Simulation summary

Formula; Symmetry; Case; Functional; Conduction-band effective mass [m₀]
Cd6S2SeTe3; P3m1, #156; -; r²SCAN; 0.10
NaAuCl4; P21/c; -; PBEsol; 0.74
As2SSe2; R-3m, #166; uniaxial strain ε = +2.4% along [11-20]; r2SCAN+D3(BJ); 0.15
RbCl2; I4/mmm, #139; biaxially strained by +3% in the (110) plane; AM05; 1.41
RbKLiSb; P-6m2, #187; -; r²SCAN; 0.19
BaLi4Sb2; R-3m, #166; -; PBEsol; 0.37
Al4B2N4AsP; Cm, #8; fixed Ga4B2N4AsP cell; PBEsol; 0.32
LiICl2; P63/mmc, #194; under 2 GPa; PBEsol; 0.46